Calculated properties

At the Boltzmann equation in PET-MAD, on a structure that the potential relaxed and DFT didn't, with Mg's mass set to 50.9 level, Sc<sub>2</sub>MgO<sub>4</sub> in C2/m (temperature: 300, mass of: Mg, mass: 50.9) shows a relative coherence contribution to the lattice thermal conductivity at 300 K (BTE, machine-learned potential, mass of one element modified) of 3.79 %, a MLP-BTE ratio of four-phonon to total scattering for heat-conducting modes at T = 300 K, with the mass of one atomic species altered of 5.1 %, a phonon mean free path at 50% cumulative lattice thermal conductivity at 300 K (BTE, machine-learning potential, one element's mass changed) of 18.0 nm, a phonon BTE thermal conductivity in the a direction at 300 K from an ML potential with a modified mass for one atomic species of 8.47 W/m-K, a b-axis lattice thermal conductivity κ<sub>lat</sub> at 300 K with mass substitution on one element (machine-learned interatomic potential, phonon BTE) of 12.64 W/m-K and a c-axis lattice thermal conductivity κ<sub>l</sub> at T = 300 K from Boltzmann transport with a machine-learning force field (MLFF) and a modified mass for one atomic species of 11.96 W/m-K.